Mg2GeO4(110)/SrBiO3(010) / r2SCAN+rVV10 / work of separation per unit area 2.53 J m⁻² / shortest interfacial contact distance 1.77 Å / interfacial dipole 1.54 eV